Computed values

bare NiSi(010), in the setting Pnma, whose b is the shortest axis, surface Ni atom (bonded to 5 Si; 0.1 Å below the surface's top heavy atom; one of 4 alike)
functional: r²SCAN ΔSCF on r²SCAN+rVV10 geometries
remark: its lab check passed, but had no case like this; the thin slab distorts; the surface is metastable, as it has a lower form; its calibration, in a metal, may not carry over
Ni 2p3/2 core-level binding energy (CLBE, Fermi-level reference, aligned to one measured peak): 852.82 eV

clean (110)-oriented NiAl surface, surface Ni atom (bonded to H, 6 Al and 4 Ni, and to B of the adsorbate; 0.1 Å below the adsorbate-free surface's top heavy atom) beside reacted B2H6 (split into B2H5 (on Al and Ni) and H (on Ni)), coverage = 1.08/nm2
functional: RPBE ΔSCF on r²SCAN+rVV10 geometries
remark: its lab check passed, but had no case like this; other products may be lower
Ni 2p3/2 core-level binding energy (CLBE, Fermi-level reference, aligned to one measured peak): 852.91 eV
E_B(Ni 2p3/2) − E_B(substrate Ni 2p3/2): 0.03 eV